Computed values

Task: estimate the r2SCAN+rVV10 result for Pca2₁ ZrO2 with 12.5% Nb on cation sites and 6.25% N on anion sites (zero stress, single Zr28Nb4O60N4 SQS, lowest-energy unconstrained switching path found, 32 f.u. reversed).
Answer: transition-state volume per cation 33.78 Å³ and calculated VBM–CBM gap (at the transition state) 3.16 eV

Q: What does r2SCAN+rVV10 give for the reaction OctPO3H2 → C8H18O3P* + H* (by C-H scission; OctPO3H2 = octylphosphonic acid) on clean Ru(0001) surface (surface cell area 1.57 nm²) (remark: crowded by its periodic images)?
A: The Bader charge on the reacting Ru atom in the transition state is 0.00 e, the Bader charge on the reacting C atom in the transition state is -0.89 e and the Bader charge on the reacting H atom in the transition state is 0.01 e.

Task: estimate the HSE06 result for tetragonal (P42/nmc) ZrO2 co-doped with 3.12 at.% Mg and 6.25 at.% Nb (cation basis) (no applied stress, one SQS realization with cell contents Zr29Nb2MgO64) (remark: not checked against measurements).
Answer: ⟨ε_∞⟩ 4.74

Q: What does transition-state theory on r2SCAN+rVV10 give for the reaction Si-O + HCl → Si-Cl + H-O of one molecule with one Si-O bond in amorphous SiO2 containing one OH for every six silicon atoms (simulated as Si36O75H6) (attack on Si bonded to 4 O, cleaving one typical 1.6 Å bond to O that bridges 2 Si at 150°) (remark: not checked against measurements; the glass is a bond-switching model; no tunnelling or back reaction)?
A: The base-10 logarithm of the ZPE-inclusive rate prefactor in s⁻¹ at 900 °C is 10.9.

Q: What does HSE06 on r2SCAN geometries give for an O atom (bonded to 3 In and 1 Zn; 2.53 Å from the defect) at an O vacancy holding one H (charge -1; as H on metal; the missing O was bonded to 3 In and 1 Ga; nearest metals Ga at 1.5 Å, Zn at 1.9 Å, Ga at 2.2 Å, Zn at 3.2 Å and Ga at 3.3 Å) in amorphous InGaZnO4 (remark: such values missed their lab check; a learned potential made the glass; metals trap two of the electrons, and in HSE06 such forms are almost never as stable as charge +1)?
A: The ¹⁷O QCC (C_Q) is 3.21 MHz.

Task: estimate the ωB97M-V/SMD//B3LYP-D4 result for TS2 (aqueous Si–Ge cleavage by OH⁻, Si(SiH3)2(OH)-GeH3 cluster model of SiGe) (3 further explicit waters, etchant at 1 mol/L, direct path with no adduct; at this point: H transfer).
Answer: IAO charge on the central Si atom 1.08 e and charge of the departing Ge atom in the intrinsic atomic orbital basis -0.07 e

Task: estimate the HSE06+D3(BJ)//r2SCAN+rVV10 result for a single Pt adatom on bare α-Al2O3(0001) (remark: the same calculation in r2SCAN+rVV10 missed its lab check on metal adatoms).
Answer: energy of adsorption from the free atom (negative for stable adsorption) -2.239 eV

Task: estimate the r2SCAN+rVV10 result for SiHCl3/α-cristobalite SiO2(101), single-silanol density 4.9 nm⁻² (undissociated, 0.61 molecules/nm²) (remark: this method missed its lab check).
Answer: binding energy to the surface (negative if bound) -0.42 eV

Q: What does harmonic transition-state theory on RPBE//rev-vdW-DF2 give for the reaction cyclo[C(CH2CH3)(SiCl)CHCHCHCH]* → cyclo[C(CH2CH3)(Si)CHCHCHCH]* + Cl* on Ru/Si-terminated CsCl-type RuSi(110)?
A: The log10(k_f/s⁻¹) at 200 °C is 3.6, the log10(k_f/s⁻¹) at 300 °C is 5.2, the log10(k_f/s⁻¹) at 400 °C is 6.3 and the log10 of the reverse rate constant in s⁻¹ at 300 °C, per site at unit coverages is 12.0.

Task: estimate the harmonic transition-state theory on r2SCAN+rVV10//rev-vdW-DF2 result for the *Ta(CH3)(NH)Cl2 + *H → *Ta(NH)Cl2 + *CH4 step over N-terminated ε-phase TaN(10-11) (remark: the same calculation in rev-vdW-DF2 missed its lab check on barriers; the barrier may be far too high, as the path may not begin at the reactant's lowest pose).
Answer: log10 of the forward reaction rate per site in s⁻¹ at unit coverages and 200 °C -3.8, log10 of the forward reaction rate per site in s⁻¹ at unit coverages and 300 °C -0.8, log10 of the forward reaction rate per site in s⁻¹ at unit coverages and 400 °C 1.3 and log10 of the reverse rate constant in s⁻¹ at 300 °C, per site at unit coverages 1.1

Q: What does HSE06 give for a vacant N site close to the coherent, pseudomorphic Al0.25Ga0.75N/GaN(0001) interface (4.2 Å into GaN from interface 1, Ga-polarity (0001) face of GaN touching Al0.25Ga0.75N, 4 bonds to Ga) (remark: one site in one model)?
A: The total spin magnetization in charge state +1 is 0.00 μB and the closest Ga–Ga distance across the vacancy at charge +1 is 3.21 Å.

Task: estimate the ωB97M-V//ωB97X-D3(BJ) result for the gas-phase dissociative electron attachment e⁻ + MoO2Br2 → MoOBr2 + O⁻ (remark: not checked against measurements; unsure, as CCSD(T) disagrees).
Answer: thermodynamic threshold energy at 0 K 4.24 eV

Q: What does r2SCAN+rVV10 give for a full inhibitor layer of trimethoxy(phenyl)silane (bound by SiPh(OMe)3 + H* → SiC8H11O2* + CH4O) on a-HfO2 with a surface OH coverage of 6.7 per nm² (A = 1.19 nm², θ = 2.5 molecules nm⁻²) (remark: one patch of a glass that a learned potential made; sensitive to the site)?
A: The slab highest occupied molecular orbital (HOMO) energy, E − E_vac is -5.04 eV and the conduction-band edge of the slab with respect to the vacuum level is -1.24 eV.

Q: What does LAK on r2SCAN geometries give for a Ga atom (bonded to 5 O; 3.97 Å from the defect) at an O vacancy holding two H (charge 0; as two H on metals; the missing O was bonded to 1 In and 2 Ga; nearest metals Ga at 2.1 Å, Ga at 2.4 Å, In at 2.5 Å, Ga at 2.9 Å and Ga at 3.3 Å) in a-In–Ga–Zn–O with cation ratio In:Ga:Zn = 1:4:1 (remark: such values missed their lab check; a learned potential made the glass)?
A: The C_Q(⁷¹Ga) is -10.5 MHz.

Task: estimate the ωB97M-V//r2SCAN+rVV10 result for the etch step (*Ge)(*Si)(*SiH)SiH + HCl(g) → (*Ge)(*Si)SiHCl + *SiH2 (HCl breaking the Si-Si dimer bond; Ge in place of one of the site's Si neighbours) on (2×1)-reconstructed Si(100) carrying one H on every dimer atom (1.18 nm² supercell) (remark: not checked against measurements).
Answer: adsorption energy before reaction (negative if bound) -0.15 eV and reaction energy with the separated reactants as the zero of energy -1.04 eV

Task: estimate the harmonic transition-state theory on optB88-vdW//rev-vdW-DF2 result for the reaction SiBr2N(CH3)2* → SiBrN(CH3)2* + Br* on Si-terminated TaSi2(10-12) (remark: the same calculation in rev-vdW-DF2 missed its lab check on barriers).
Answer: log10(k_f/s⁻¹) at 200 °C 8.8, log10(k_f/s⁻¹) at 300 °C 9.5, log10(k_f/s⁻¹) at 400 °C 10.0 and log10 of the reverse rate constant in s⁻¹ at 300 °C, per site at unit coverages 6.7

Task: estimate the PBE0-D3(BJ)//ωB97X-D3(BJ) result for the gas-phase dissociative ionization e⁻ + InMe(hfac) → In(hfac)⁺ + CH3 + 2 e⁻ (hfac: hexafluoroacetylacetonato) (remark: not checked against measurements).
Answer: thermodynamic threshold energy at 0 K 9.55 eV

Task: estimate the TASK on r2SCAN geometries result for monoclinic β-Ga2O3 (C2/m) with 2.5% of the Ga atoms replaced by Zr (9.5×10²⁰ cm⁻³) (neutral impurity under periodic boundary conditions, site surrounded by 6 O, cell held at the undoped r2SCAN lattice, without spin-orbit coupling) (remark: not checked against measurements).
Answer: electron–dopant scattering potential (rms matrix element × cell volume) for states 0.67 Å⁻¹ apart and 1.19 eV from the band edge 20 eV Å³

Task: estimate the DD-PBE0 result for interstitial oxygen in amorphous indium gallium oxide (In:Ga = 3:1) (E_F = E_c, μ = ½E(O2), O_a–O_b peroxo species when q = 0, r(O_a–In) = 2.12, 2.24 Å, r(O_b–In) = 2.20, 2.28 Å) (remark: a learned potential made the glass; not checked against measurements, and a related check on crystals missed; one site in one model).
Answer: ΔE_f (charge 0) 0.98 eV and ΔE_f (charge -2) -0.63 eV

Q: What does B2GP-PLYP-D3(BJ)//ωB97X-D3(BJ) give for the gas-phase ion-pair formation e⁻ + Mo(NtBu)Br2 → Mo(NtBu)Br⁺ + Br⁻ + e⁻ (remark: not checked against measurements; spin-contaminated)?
A: The thermodynamic threshold energy at 0 K is 7.77 eV.

Task: estimate the optB88-vdW//rev-vdW-DF2 result for cyclo[C(CHCH3)CHCHCHCH]* + O* → cyclo[C(CHCH2)CHCHCHCH]* + OH* on Co(0001) (remark: not checked against measurements).
Answer: ΔE_r (each adsorbed species calculated separately) 0.10 eV

Task: estimate the rev-vdW-DF2 result for CHCC* → CCC* + H* on the Al-terminated θ-CuAl2(001) surface.
Answer: C–H distance in the transition state, breaking bond 1.67 Å, magnitude of the imaginary vibrational wavenumber at the saddle point, slab kept rigid 772 cm^-1 and zero-point vibrational energy correction to the forward reaction barrier -0.20 eV

Task: estimate the HSE06 result for oxygen vacancy with 2 incorporated hydrogen atoms near the interface of amorphous Al2O3 on amorphous InGaZnO4 (in the amorphous Al2O3, 1.4 Å away from interface 2) (remark: one site in one model; a nearby site is lower; a lower state of another sort isn't counted; a lower structure may be missing; the passivant doesn't stay bonded at the defect; includes a wider rearrangement of the stack; an unsure charge correction; not checked against measurements).
Answer: E_B (bound if positive) relative to 2 separate interstitial H atoms at 5.2 Å in a-Al2O3, for E_F = E_VBM(a-InGaZnO4) -0.21 eV and binding energy (positive if bound) relative to 2 separate atoms of interstitial H 5.2 Å into the amorphous Al2O3, Fermi level at mid-gap of amorphous InGaZnO4 -0.21 eV

Q: What does RPBE on rescaled r2SCAN geometries give for cleavage through a sheet of interstitial H in the (111) plane of Cu [Fm-3m] (4.52 H per nm² or 1 per 4 primitive cells of the plane, neutral cell, cut between atomic planes 2.06 Å apart)?
A: The change in relaxed work of separation per H atom (bulk-to-surface segregation energy, negative if embrittling) is -0.67 eV and the change in relaxed work of separation ΔW_sep/W_sep,0 relative to the pure crystal is -20.5 %.

Q: What does r2SCAN+rVV10 with PBEsol's Born charges and ε∞ give for the perovskite phase of SrTiO3 ((001) film clamped to the lattice of CaRuO3, space group I4cm, pseudocubic axes a ≤ b, single domain at 0 K and fixed strain) (remark: this method missed its lab check; the cell is polar, so this may be a frozen ferroelectric's response; omits the quantum motion that keeps real SrTiO3 non-polar)?
A: The out-of-plane differential permittivity averaged over fields from −1 to +1 MV/cm is 60.3, the field-induced polarization perpendicular to the film at 1 MV/cm, for the stiffer field polarity is 4.21 μC/cm2 and the dielectric energy storage density under 1 MV/cm perpendicular to the film for the stiffer field sign is 2.04 J/cm³.

Task: estimate the r2SCAN+rVV10 result for Mo(CO)6 adsorbed on a full inhibitor layer of acetylacetone (enol) (bound by Hacac + NH2* → C5H7O2* + NH3; 3.4 per nm²) on a-Si3N4 with 4.3 NH2/nm² and 4.3 NH/nm² (surface cell area 1.16 nm²) (remark: not checked against measurements; one patch of a glass that a learned potential made; the slab has a lower form).
Answer: adsorption energy of the intact molecule, negative when bound -0.51 eV

Task: estimate the transition-state theory on r2SCAN+rVV10 result for the reaction Mo(NtBu)2(NMe2)2 → Mo(NtBu)2(NMe2)* + NMe2* (Mo(NtBu)2(NMe2)2 = bis(tert-butylimido)bis(dimethylamido)molybdenum) at a full inhibitor layer of ethanol (bound by EtOH → C2H5O* + ½ H2; 6.7 per nm²) on TiN (100), bare (1.78 nm² supercell, gas pressure 10 Pa) (remark: not checked against measurements; from a constrained structure, not a true saddle; with estimated vibrations).
Answer: Arrhenius activation energy at 250 °C, relative to the adsorbed state 3.77 eV, log10(A / s⁻¹) for the reaction from the adsorbed state at 250 °C 8.6, log10(k/s⁻¹) from the adsorbed state at 250 °C -27.8 and log10 of the reactive uptake coefficient at 250 °C -42.3

Q: What does LAK give for HfPdGa [P-62c] (r2SCAN structure)?
A: The mean Fermi velocity v_F is 2.82 ×10⁵ m/s.

Q: What does LC-ωPBE-D3(BJ)/SMD//B3LYP-D4 give for the aqueous Si(GeH3)F2-GeH3 + F⁻ reaction (Si–Ge cleavage, SiGe cluster model) (3 extra explicit H2O, [etchant] = 1 M, associative pathway) (remark: this method missed its lab check; no saddle was found, so a constrained structure stands in for it)?
A: The ΔG of TS1 for Si-F bond formation at 25 °C with respect to the separate reactants is 33.9 kJ/mol.

Task: estimate the r2SCAN+rVV10 result for the reaction O-H* + SiMe3(NMe2) → O-SiMe3* + HNMe2 (first ligand exchange) on AlN(10-10), with one OH on each top Al and one H on each top N (0.93 nm² cell) (remark: this method missed its lab check on barriers).
Answer: energy barrier measured from the adsorbed state 0.97 eV, transition-state energy relative to the separated reactants 0.22 eV, backward barrier from the adsorbed products 1.47 eV and energetic span δE, max(E_j − E_i) with state j after state i, desorption included 0.97 eV

Q: What does HISS give for N on O's site in amorphous In-Ga-Zn oxide (In:Ga:Zn = 3:1:1) (at an O site originally bonded to In at 2.06 Å, In at 2.06 Å, In at 2.17 Å) (remark: a learned potential made the glass; not checked against measurements, and a related check on crystals missed; one site in one model)?
A: The E_c − ε(+/-) is 0.94 eV and the ε(+/-) − E_v is 2.18 eV.

Q: What does r2SCAN+rVV10 give for initially bare Al(110), after adsorbing 26.7 H per nm² (0.90 nm² cell) (remark: a rebuilt layer, which a real surface needn't reach; this method missed its lab check on level shifts)?
A: The work function is 3.32 eV and the work function change relative to the unmodified surface is -0.86 eV.